B2GP-PLYP-D3(BJ)//ωB97X-D3(BJ) predicts that the gas-phase dissociative electron attachment e⁻ + AlMe2(SiCl3) → AlMe2 + SiCl3⁻ (remark: not checked against measurements) has a minimum energy thermochemically required for the reaction at 0 K of 0.33 eV.
ωB97M-V//ωB97X-D3(BJ) predicts that the gas-phase dissociative electron attachment e⁻ + TiCl3(NEtMe) → TiCl3 + NEtMe⁻ (remark: not checked against measurements) has a minimum energy thermochemically required for the reaction at 0 K of 2.33 eV.